At the Boltzmann equation in PET-MAD, on a structure that the potential relaxed and DFT didn't level, rhombohedral KAg3Sn4Si6As12 [R3m] (temperature: 300) shows a mean phonon thermal conductivity κ_ph at 300 K from the Peierls-Boltzmann equation with a learned interatomic potential of 1.49 W/m-K, a κ_ph at 300 K along the most thermally conductive direction, from the BTE using a machine learning potential (MLP) of 1.51 W/m-K, a MLIP-BTE phonon thermal conductivity at 300 K, minimised over all directions of 1.45 W/m-K, a highest-to-lowest directional ratio of lattice thermal conductivity κ_l at 300 K obtained by solving the BTE with a machine learning potential (MLP) of 1.04, an average isotopically pure lattice thermal conductivity at 300 K (BTE, machine-learning potential) of 1.51 W/m-K and an average fractional linewidth Γ/ω at T = 300 K from the phonon BTE with an ML potential of 1.28 %.

According to DFT-PBEsol, the (331) surface of RhPdAl2 [Fm-3m] has a workfunction of 4.69 eV.

At the rev-vdW-DF2 level, tetragonal thallium bismuth oxide TlBiO2 [P4mm] shows a net spin moment of 0.00 μ_B/atom.

According to r²SCAN+rVV10, the (001) surface of CsZnInAs2 [I-4m2] has a γ_surf of 0.37 J/m^2.

According to r²SCAN+rVV10, rhombohedral ThFeCo3Sn3Sb9 [R3] has a ρ of 8.54 g/cm3, a decomposition energy (negative if stable) of 71 meV atom⁻¹ and an E_coh per atom of 3.83 eV per atom.

At the r²SCAN+rVV10 level, triclinic As2O2S [P1] shows a net spin moment of 0.00 μ_B/atom.

At the DFT-r2SCAN level, tetragonal Sc-Au compound ScAu4 [I4/m] shows an atomic volume of 17.7 Å³/atom.

According to DFT-r2SCAN, orthorhombic Ag [Cmcm] has a net spin moment of 0.00 μ_B/atom.

At the a photodiode's simulation (drift-diffusion, with HSE06's gap and AMSET on r²SCAN's bands) level, orthorhombic AlSi3C3N [Pmm2] (wavelength: 355, thickness: 2000, diameter: 80, bias: 5, gap: HSE06, bands: semilocal) shows a PD bandwidth of 11.11 GHz, a QE at 355 nm of 84 %, a bandwidth × quantum efficiency of 9.31 GHz and a photodiode saturation current density of 1241.1 A/cm².

According to r²SCAN+rVV10, the (310) surface of ScNb4Te4 [I4/m] has a γ_surf of 0.98 J/m^2.

At the DFT-r2SCAN level, tetragonal barium ruthenium hydride BaRu2H6 [P41212] shows a formation energy from the elements of -0.32 eV per atom.

According to DFT-PBEsol, cubic niobium aluminum antimonide Nb6AlSb [Pm-3] has a modulus of rigidity of 52 GPa and an elastic modulus of 141 GPa.